Simulation summary

According to r²SCAN, platinum silicide in I4/mcm has a N(EF) with SOC of 0.14 per eV per atom and a binding energy per atom relative to free atoms (SOC included) of 5.47 eV atom⁻¹.

According to r²SCAN, TaW in Cmme has a Drude plasma energy ħΩ_p of 7.12 eV, a vF,rms of 6.94 ×10⁵ m/s, an electrical resistivity times electron MFP of 7.32 ×10⁻¹⁶ Ω m², a lowest free-carrier plasma energy of 6.65 eV, a largest principal plasma frequency of 7.73 eV and a ρ × λ (best axis) of 6.16 ×10⁻¹⁶ Ω m².

According to r²SCAN, Ir-193 Mossbauer data on RuIr2 in P-3m1 has a δ(Ir) relative to metallic Ir of 0.37 mm/s.

According to r²SCAN+rVV10, SrSnS2 in Pmn21 has a calculated smallest direct gap including spin–orbit coupling (SOC) of 0.82 eV.

At the r²SCAN shifted to the HSE06 gap level, RbAtF2 in R-3m shows a real part of the refractive index at 589 nm with the electric field perpendicular to c of 1.60 and a nc(589 nm) of 1.76.

According to r²SCAN, Sr4InBi in Pmmn has an interband part of Im ε(ω) at a photon energy of 0.5 eV of 14, an interband part of Im ε(ω) at a photon energy of 0.75 eV of 15, an interband part of Im ε(ω) at a photon energy of 1 eV of 18, an interband part of Im ε(ω) at a photon energy of 1.25 eV of 21, an interband part of Im ε(ω) at a photon energy of 1.5 eV of 20 and an interband part of Im ε(ω) at a photon energy of 2 eV of 13.

According to r²SCAN, SrMgPd2Zn2 in P-3m1 has a formation energy per atom of -0.55 eV atom⁻¹.

At the r²SCAN shifted to the HSE06 gap level, K5TcO4Cl2 in Amm2 shows a refractive index at 589 nm for light polarized along a of 1.69, a b-axis refractive index at 589 nm of 1.68 and a nc(589 nm) of 1.74.

According to r²SCAN, Y2Pd5Pt in Pbam has an interband part of Im ε(ω) at a photon energy of 3 eV of 21 and an interband part of Im ε(ω) at a photon energy of 5 eV of 10.

At the r²SCAN level, MgNiGa2 in Cmcm shows a magnitude of the Ni quadrupole coupling constant of 4.43 MHz, a highest nuclear quadrupole resonance frequency of nickel of 2.24 MHz, an EFG tensor eigenvalue Vzz for Ga of 5.36 ×10²¹ V/m², a quadrupole asymmetry parameter for gallium of 0.26, a magnitude of the Ga quadrupole coupling constant of 22.2 MHz and a highest nuclear quadrupole resonance frequency of gallium of 11.2 MHz.

According to r²SCAN+rVV10, polonium in Pm-3m has a bare conduction-electron plasma energy Ep of 10.89 eV, a lowest plasmon energy of 5.38 eV, a plasmonic FOM (−Re ε/Im ε) at 633 nm of 17, a solar absorptance of an opaque sample of 2 %, a T_lum (film thickness 10 nm) of 33 % and a mean imaginary part of the interband dielectric function from 800 to 2500 nm of 2.0.

According to r²SCAN, Gd2MgTl in Fm-3m has an abs(m_spin) on Gd (SOC) of 7.41 μB.

At the r²SCAN level, Ca7Cu17O24 in Pm shows a bulk modulus of 72 GPa.

According to HSE06, C7H8ClNO in P21/c has a calculated Eg (direct) of 3.47 eV and a calculated Eg (with SOC) of 3.45 eV.

At the r²SCAN+U level, Na3Cu(CO3)(PO4) in P21/m shows a ⟨q_Bader⟩(Na) of 0.89 e, a ⟨q_Bader⟩(Cu) of 1.29 e, a ⟨q_Bader⟩(C) of 2.34 e, a ⟨q_Bader⟩(P) of 3.86 e and a ⟨q_Bader⟩(O) of -1.45 e.

According to HSE06, Mg3Se2S in Cc has a calculated energy band gap of 3.85 eV.